Calculated properties

Q: What does r²SCAN + spin-orbit coupling give for C15 Laves phase BaPd2 (remark: The undoped crystal's own electrons and holes change the coefficient by 10 μV/K or more up to 10²⁰ per cm³ at 300 K, up to 10²⁰ at 600 K and up to 10²¹ at 900 K, and the second set's often at heavier doping and lower temperature too. Those values, of which some even have their sign reversed, hang on the overlap, and on giving electrons and holes the same relaxation time. HSE06 gives these bands no gap)?
A: The intrinsic S at T = 300 K (DOS scattering model) is 44 μV/K, the intrinsic S at T = 600 K (DOS scattering model) is 76 μV/K and the intrinsic S at T = 900 K (DOS scattering model) is 72 μV/K.